When the TiCl2 + H → TiCl + HCl reaction with all species adsorbed on Si/Ti-terminated Ti5Si3(0001) is calculated with r2SCAN+rVV10//rev-vdW-DF2 (remark: the same calculation in rev-vdW-DF2 missed its lab check; run without spin, with rev-vdW-DF2's change with spin added; the program warned about an electronic state; the path's real top is probably higher; probably too high; only an estimate, as no saddle converged), the Ea relative to separately adsorbed reactants is 3.90 eV.
When gaseous Zr(MeCp)(OMe) (name: methoxo(methylcyclopentadienyl)zirconium) is calculated with G0W0@ωB97X-D3(BJ)//ωB97X-D3(BJ) (remark: not checked against measurements), the EB of occupied level 13 (numbered from the HOMO, degenerate levels grouped) is 16.7 eV, the EB of occupied level 14 (numbered from the HOMO, degenerate levels grouped) is 17.6 eV, the EB of occupied level 15 (numbered from the HOMO, degenerate levels grouped) is 18.0 eV, the EB of occupied level 16 (numbered from the HOMO, degenerate levels grouped) is 21.3 eV, the EB of occupied level 17 (numbered from the HOMO, degenerate levels grouped) is 21.4 eV and the EB of occupied level 18 (numbered from the HOMO, degenerate levels grouped) is 22.3 eV.
We ran PBEsol on r2SCAN+rVV10 geometries on a vacuum-separated HfO2 (100) slab containing 8 cation planes and constructed from the tetragonal structure (space group P42/nmc) (indexing cell 3.6 Å × 3.6 Å × 5.2 Å, O-to-NH substitution density of 1 per 37 Å² per side) (remark: not checked against measurements; it may have no barrier to the lower form; rough, as the bare film leaves this phase; only metastable) and found that its substitution energy relative to the clean slab, per O replaced by NH, with NH3 as reactant and H2O as by-product (negative if exothermic) is 1.581 eV.
We ran r2SCAN on an O atom (bonded to 1 In, 1 Ga and 2 Zn; to 1 In, 1 Ga and 1 Zn without the defect; 2.16 Å from the defect) at an O vacancy (charge +2; the missing O was bonded to 4 Zn; nearest metals Zn at 2.0 Å, Zn at 2.1 Å, Zn at 2.1 Å, Zn at 2.3 Å and Ga at 3.3 Å) in amorphous multicomponent oxide with In, Ga and Zn cations in a mole ratio of 5:1:6 (remark: not checked against measurements; a learned potential made the glass; without the cell's charged background, about 0.2 eV higher per unit of positive charge; with the core hole its sign may differ) and found that its O 1s BE shift (initial state only) vs. mean O BE of the defect-free film is 0.10 eV and its O 1s binding energy shift in the initial-state approximation, relative to the same atom without the defect is 0.23 eV.
When an O atom (bonded to 2 Si at 1.62 to 1.68 Å with an angle of 161°; 3.4 Å from the defect's centre; 1.8 Å into the amorphous SiO2 from the interface) at a Ge dangling bond (backed by two Ge and one Si) (charge -1; 0.1 Å into the Si0.25Ge0.75 from the interface) in a stack of SiO2/Si0.25Ge0.75(001) with the substrate at its relaxed lattice constant is calculated with HSE06 ΔSCF (remark: atoms' shifts narrowly missed their lab check; one small model of the interface; the alloy is an ordered stand-in), the O 1s core-level shift (CLS) referenced to the same atom in the defect-free cell is -0.76 eV.
We ran r2SCAN on one impact of a neutral 25 eV Ar atom on Si(100)-(2×1):Cl (one Cl per dimer atom) after exchange of 6.8 Cl per nm² for F (θi = 0°, b = 1.31 Å from Si at −2.5 Å and 0.63 Å from Si at −3.8 Å relative to the top, T_slab = 0 K) (remark: not checked against measurements; not converged with the k-mesh; one trajectory, not a mean) and found that its long-term energy change, relaxed Ar-bearing slab and sputtered species at rest, relative to the intact slab plus the free Ar projectile is 7.90 eV.
When a substitutional Li impurity at the Al site (Li_Al) in wurtzite aluminium nitride (charge -1, spin 1/2, about C3v symmetry, nucleus: Al with 4 N at 1.89 to 1.91 Å, 2.83 Å from the atom with the most spin) is calculated with DD-PBE0 on HSE06 geometries (remark: the isotropic part lacks core polarization), the a_iso(²⁷Al) is 5.53 MHz and the b(²⁷Al) = (A∥ − A_iso)/2 is 0.38 MHz.
When a near-interface As vacancy at Al2O3 on cation-terminated In0.5Ga0.5As(001) (7.9 Å into the In0.5Ga0.5As from interface 1, its upper cation-terminated (001) face against Al2O3) is calculated with HSE06 (remark: one site in one model; one charge is only metastable; the defect moves or rebonds away from this site; this method missed its lab check), the (-1/-3) charge transition level above the VBM of In0.5Ga0.5As is 1.07 eV and the (-2/-3) charge transition level above the VBM of In0.5Ga0.5As is 0.98 eV.
We ran PBEsol (partly with r2SCAN force constants) + T-matrix and Boltzmann transport on Sn on Sb's site in zinc-blende GaSb (space group F-43m) (charge -1, no free-carrier scattering, 1e20 defects/cm³) (remark: the same calculation in r2SCAN missed its lab check on dopants that give free carriers; the defect's scattering is probably a little low; the host's gap nearly or wholly closes in this functional) and found that its κL (300 K, defect IFC perturbation only) is 25.8 W/(m K).
We ran HSE06 on the Si-Ge pair (Si_Y–Ge_Y) in cubic yttrium(III) oxide (space group No. 206) (most stable geometry for each charge state) (remark: not checked against measurements) and found that its hydrostatic strain-induced shift in formation energy for charge state q = 0 at ΔV/V = -1.5% is -126 meV, its hydrostatic strain-induced shift in formation energy for charge state q = 0 at ΔV/V = +1.5% is 98 meV, its change in defect formation energy at -2% biaxial strain in the (001) plane, most favorable orientation, charge state 0 is -294 meV, its change in defect formation energy at +2% biaxial strain in the (001) plane, most favorable orientation, charge state 0 is 9 meV, its ΔE_form (-1% strain, uniaxial stress ∥ [110], q = 0, most stable orientation) is -75 meV and its ΔE_form (+1% strain, uniaxial stress ∥ [110], q = 0, most stable orientation) is -2 meV.
When gaseous Sn(tBu)(NMe2)3 (name: (tert-butyl)tris(dimethylamido)tin) is calculated with G0W0@ωB97X-D3(BJ)//ωB97X-D3(BJ) (remark: not checked against measurements), the EB of occupied level 8 (numbered from the HOMO, degenerate levels grouped) is 13.2 eV, the EB of occupied level 9 (numbered from the HOMO, degenerate levels grouped) is 13.5 eV, the EB of occupied level 10 (numbered from the HOMO, degenerate levels grouped) is 13.8 eV, the EB of occupied level 11 (numbered from the HOMO, degenerate levels grouped) is 14.6 eV, the EB of occupied level 12 (numbered from the HOMO, degenerate levels grouped) is 15.0 eV and the EB of occupied level 13 (numbered from the HOMO, degenerate levels grouped) is 15.5 eV.
We ran r2SCAN on HSE06 geometries on a substitutional As impurity at the Ge site (As_Ge) in rutile germanium oxide (charge 0, spin 1/2, about D2h symmetry, nucleus: Ge with 6 O at 1.87 to 1.92 Å, 2.9 Å from the atom with the most spin, mean of 2 alike) (remark: this charge is never the stable one; the sign means little, as η is near 1) and found that its nuclear quadrupole coupling constant CQ of ⁷³Ge is 16.3 MHz.
When h-BN-like bulk AlN (layers kept flat) with 25 cat.% Y overall and alternating Y-containing and Y-free basal planes (fully relaxed Al36Y12N48 supercell) is calculated with HSE06 on r2SCAN+rVV10 geometries (remark: this method missed its lab check), the theoretical band gap (counting any defect levels) is 2.83 eV.
When vacant O site near the boundary between non-crystalline HfO2 and non-crystalline SiO2 (model 2) (1.2 Å into the amorphous SiO2 from interface 1, total charge 0, reaction: Si-Si + H2O → Si-OH + H-Si) is calculated with r2SCAN+rVV10 (remark: one path at one site in one model; not checked against measurements), the forward activation energy is 1.99 eV, the energy of the transition state relative to the final state is 2.31 eV and the energy of the final state relative to the initial state is -0.32 eV.
We ran r2SCAN+rVV10 on Mn5 cluster on Mo(110) (lowest-energy geometry found, no chemical reaction with the support) (remark: this method missed its lab check) and found that its cluster binding energy per atom vs. separated adatoms on the surface (positive = bound) is 0.27 eV, its energy required to detach a single atom from the cluster onto the bare surface as an isolated adatom is 0.43 eV, its per-atom atomization energy of the supported cluster, to free atoms and the bare surface is 3.58 eV and its E_frag (3 + 2 atoms, fragments adsorbed) is 0.64 eV.
When a substitutional Y impurity at the C site (Y_C) in 3C-carborundum (charge state +3, Y relaxed off-center) is calculated with PBEsol (partly with r2SCAN force constants) + T-matrix (remark: not checked against measurements; the defect's scattering is probably a little low; a charged defect's resonance can depend on the cell's size; from a small supercell, whose images affect the defect strongly), the f_res,min from the phonon scattering phase shifts, sharp or broad resonance is 2.8 THz.
We ran LAK on r2SCAN geometries on hexagonal GaN (P63mc) with Hf substituting for 2.78% of the Ga atoms (1.2×10²¹ cm⁻³) (neutral dopants on a regular lattice, r2SCAN cell of the dopant-free crystal, SOC off) (remark: not checked against measurements) and found that its Fermi energy EF above the conduction-band minimum (CBM) is 1.271 eV.
When solid In2(hmds)4Cl2 (molecular crystal, space group P-1, 2 formula units per primitive cell) is calculated with rev-vdW-DF2, the average length of the In–Cl bonds is 2.594 angstrom, the average length of the In–N bonds is 2.069 angstrom, the shortest intermolecular H···H distance is 1.99 angstrom, the shortest non-bonded C...H distance between molecules is 2.85 angstrom and the shortest non-bonded Cl...H distance between molecules is 2.93 angstrom.
When Os in an interstitial position (Os_i) in trigonal divanadium nitride (space group No. 162) is calculated with r2SCAN, the Os Bader charge is -1.74 e, the Os site moment, m(Os) is 0 Bohr magnetons, the Ω_rel is 19.6 Å³ and the minimum Os-V distance is 2.17 angstrom.
When an In atom (bonded to 6 O; 3.98 Å from the defect) at an O vacancy holding one H (charge +1; as H on metal; the missing O was bonded to 1 In, 1 Ga and 2 Zn; nearest metals Ga at 1.9 Å, Zn at 2.3 Å, In at 2.5 Å, Zn at 2.6 Å and Ga at 3.2 Å) in amorphous multicomponent oxide with In, Ga and Zn cations in a mole ratio of 3:2:1 is calculated with HSE06 on r2SCAN geometries (remark: such values missed their lab check, which had only other elements; a learned potential made the glass; includes a lasting rearrangement of the glass; the sign means little, as η is near 1), the ¹¹⁵In C_Q is 178 MHz.
When an O atom (of a hydroxyl; neighbours Ga at 1.93 Å (which has 5 O), Ga at 1.94 Å (4 O); H at 0.970 Å; 0.97 Å from the defect) at interstitial H (charge +1; as a hydroxyl; nearest metals Ga at 2.5 Å, Ga at 2.5 Å, Zn at 2.9 Å, In at 3.0 Å and In at 3.9 Å) in amorphous multicomponent oxide with In, Ga and Zn cations in a mole ratio of 1:2:1 (broadening width 1 eV, energies corrected to reproduce the experimental peak in ZnO) is calculated with r2SCAN with a full core hole (remark: not checked against measurements; a learned potential made the glass), the O K-edge absorption intensity at the top of peak 1 of 2 (as a cross section) is 1.39 Mb and the O K-edge XAS peak cross-section (peak 2 of 2) is 1.46 Mb.
When interstitial H near the interface of Al2O3 on In-terminated InAs(001) (0.1 Å into the amorphous Al2O3 from interface 2, the lower cation-terminated (001) face of InAs against Al2O3, bonded to 1 O at charge +1, bonded to 1 O at charge -1) is calculated with HSE06 (remark: one site in one model; one charge is only metastable; includes a wider rearrangement of the stack; the H stays a proton, with its electrons on the stack's own atoms; an unsure charge correction; this method missed its lab check), the (+1/-1) charge transition level above the VBM of InAs is 0.77 eV, the distance below the InAs CBM of the Fermi level at which charge states +1 and -1 have equal formation energy is -0.53 eV, the trap energy ET − EV for the +1/-1 transition, with respect to the a-Al2O3 valence band is 2.61 eV and the EC − Et (+1/-1, a-Al2O3) is 2.83 eV.
When a C atom (bonded to 4 Si at 1.84 to 1.89 Å; 1.9 Å from the defect's centre; 0.3 Å into the 4H-SiC from the interface) at a Si dangling bond (backed by three C) (charge 0; spin moment 1 μB; 0.3 Å into the 4H-SiC from the interface) in a stack of 4H-SiC(1-100) with an overlayer of SiO2 is calculated with HSE06 (remark: one small model of the interface), the ground-state C partial charge from intrinsic atomic orbitals is -1.11 e.
We ran r2SCAN on an O atom (bonded to 4 Zn; 2.61 Å from the defect) at an O vacancy with one H 2.3 Å away (charge -1; as H on metal; the missing O was bonded to 1 In and 4 Zn; the metals nearest to the vacant site are Zn at 1.5 Å, Zn at 1.7 Å, Zn at 2.0 Å, Zn at 2.4 Å and In at 2.4 Å) in non-crystalline In-Zn oxide of metal composition In:Zn = 1:5 (remark: such values missed their lab check; a learned potential made the glass; it may ionize in a larger cell; metals trap two of the electrons, and in HSE06 such forms are almost never as stable as charge +1) and found that its C_Q(¹⁷O) is -2.87 MHz and its EFG asymmetry parameter η is 0.27.
When the aqueous cleavage of the Si-N bond of Si(NH2)3-NH2 (a cluster model of silicon nitride) by F⁻ (2 further explicit waters, etchant at 1 mol/L, associative path) is calculated with ωB97M-V/C-PCM//B3LYP-D4 (remark: this method missed its lab check; ωB97M-V's Si-N barriers are far below those from measured etch rates), the overall free-energy barrier ΔG‡ (25 °C, largest climb from the reactants or any earlier minimum) is 69.6 kJ mol⁻¹ and the log10 of the Eyring rate constant per bond (s⁻¹) at 25 °C and 1 M etchant is 0.6.
When the etch step (*N)(*O)2Si(OH) + H2O(g) → (*N)(*O)Si(OH)2 + *OH (H2O breaking the Si-O back bond, with a neighbouring group of the surface as the proton's relay) on non-crystalline Si2N2O with functional groups at areal densities of 1.7 nm⁻² (NH2), 3.4 nm⁻² (OH) and 3.4 nm⁻² (NH) (Si site, reactant r(Si-O) = 1.62, 1.63, 1.63 Å and r(Si-N) = 1.71 Å, rupture of the 1.63 Å bond, A_cell = 1.18 nm²) is calculated with transition-state theory on rev-vdW-DF2//r2SCAN+rVV10 (remark: r2SCAN+rVV10 missed its lab check on barriers; a lower path may exist; its edge-sharing tetrahedra may be unusually reactive; one patch of a glass that a learned potential made; one site of one small amorphous model; the surface is metastable, as it has a lower form), the log10 of the reaction rate per free site in s⁻¹ from the gas phase at 1 Torr and 250 °C is -13.8, the log10 of the reaction rate per free site in s⁻¹ from the gas phase at 1 Torr and 600 °C is -7.5, the log₁₀ of the surface reaction rate constant k (s⁻¹) from the adsorbed state at 25 °C is -28.7, the log₁₀ of the surface reaction rate constant k (s⁻¹) from the adsorbed state at 250 °C is -10.9 and the log₁₀ of the surface reaction rate constant k (s⁻¹) from the adsorbed state at 600 °C is -1.4.
When an N vacancy near the Si3N4/GaN interface, polar faces of GaN (3.9 Å deep in GaN, interface 1, Ga-face (0001) GaN/Si3N4) is calculated with HISS (remark: one site in one model; shallow levels aren't counted), the lowest-energy charge state with the Fermi level at the GaN valence band edge is 3 e and the thermodynamically stable charge state at EF = E_CBM in GaN is -1 e.
We ran ωB97M-V/SMD//B3LYP-D4 on breaking of the Si-H bond of SiF3-H by OH⁻ ions accompanied by N(CH3)4⁺ in aqueous solution (with 3 extra water molecules treated explicitly, 1 mol L⁻¹ preassembled etchant, via an associative pathway) (remark: this method missed its lab check; no saddle was found, so a constrained structure stands in for it) and found that its ΔG‡(TS1) vs. separated reactants (Si–O formation, 25 °C) is 25.3 kJ mol⁻¹.
We ran optB88-vdW//rev-vdW-DF2 on cyclo[C(CH)CCHCHCH]* → cyclo[C(CH)CCCHCH]* + H* on the Al-terminated (10-11) surface of Ni2Al3 (remark: not checked against measurements) and found that its surface reaction energy ΔE, each adsorbate in its own cell is 0.00 eV.
When the P-P pair (P_N–P_N) in wurtzite gallium(III) nitride (space group No. 186) (charge +1, spin 1/2, about Cs symmetry, nucleus: Ga with 2 N at 1.87 Å and 2 P at 2.23 Å, 2.23 Å from the atom with the most spin) is calculated with DD-PBE0 on HSE06 geometries (remark: this charge is never the stable one; the isotropic part lacks core polarization), the ⁶⁹Ga isotropic hyperfine coupling is -66.8 MHz and the Ga-69 dipolar hyperfine constant A_dip (A∥ = A_iso + 2A_dip) is 26.2 MHz.
We ran r2SCAN+rVV10 on the band of the rock of CH3 bonded to N (mixed with the antisymmetric deformation of CH3 bonded to N; the highest in wavenumber of 3 such; one mode per cell) at the reacting site before the step O-Hf(C5H5)(NMe2)(OH)* + H2O → O-Hf(C5H5)(OH)2* + HNMe2 (earlier: HfCp(NMe2)3 binds at O-H and loses NMe2 as HNMe2, then H2O replaces the grafted group's NMe2 with OH, releasing HNMe2) on α-cristobalite SiO2(101) with 4.9 single silanols per nm² (1.6 nm² cell) (remark: such values missed their lab check in r2SCAN+rVV10) and found that its ν̃_harm is 1274 cm^-1.
When the gas-phase ligand exchange SiH2(CH3)(N(CH3)2) + Al(CH3)3 → SiH(CH3)2(N(CH3)2) + AlH(CH3)2 is calculated with transition-state theory with Eckart tunneling on PW6B95-D3(BJ)//ωB97X-D3(BJ) (remark: not checked against measurements), the log10 of the high-pressure-limit rate constant (cm³ molecule⁻¹ s⁻¹) at 100 °C is -22.2, the log10 of the high-pressure-limit rate constant (cm³ molecule⁻¹ s⁻¹) at 200 °C is -20.9, the log10 of the high-pressure-limit rate constant (cm³ molecule⁻¹ s⁻¹) at 300 °C is -19.9 and the log10 of the high-pressure-limit rate constant (cm³ molecule⁻¹ s⁻¹) at 400 °C is -19.2.